First-principles data

r2SCAN meta-GGA gives pyrite-type RuTe₂ an electronic permittivity of 17.8, an ionic permittivity of 6.46, a refractive index of 4.21, a birefringence of 0.000, a reflectance below the gap of 0.380 and an electronic polarisability of 13.5 Å³ per formula unit.
HSE06 with spin–orbit coupling gives holes in La₃InO₆ (Cmc2₁) a Seebeck coefficient at 600 K (doping 1e+18 per cm³) of 762 μV/K, a Seebeck coefficient at 600 K (doping 1e+19 per cm³) of 563 μV/K, a Seebeck coefficient at 600 K (doping 1e+20 per cm³) of 366 μV/K and a Seebeck coefficient at 600 K (doping 1e+21 per cm³) of 176 μV/K.